DFT results

r2SCAN meta-GGA predicts that VCr$_3$ [No. 71] has a shear modulus G of 89.3 GPa, an elastic modulus of 212 GPa, a Poisson ratio of 0.19, a calculated density of 6.66 g/cm3, a hydrostatic bulk modulus of 113 GPa and an A$_U$ of 0.36.
r2SCAN meta-GGA predicts that Zr5GaBi3 [P63/mcm] has a compression modulus of 109 GPa.
r2SCAN meta-GGA gives Ba$_3$Ca$_2$Ag$_2$ [No. 12] an ω$_p$ of 2.44 eV, a root mean square (RMS) electron velocity on the Fermi surface of 3.13 ×10⁵ m/s, a bulk resistivity × electron mean free path of 28.1 ×10⁻¹⁶ Ω m², a min. plasma freq. of 2.39 eV, a plasma frequency along the direction where it is highest of 2.51 eV and an electrical resistivity times electron mean free path (ρ·λ) for transport along the best axis of 25.9 ×10⁻¹⁶ Ω m².
r2SCAN+rVV10 gives KB$_5$O$_7$(OH)$_2$·H$_2$O [No. 14] a minimum H–O interatomic distance of 0.98 Å, a minimum B–O interatomic distance of 1.35 Å and a minimum K–O interatomic distance of 2.72 Å.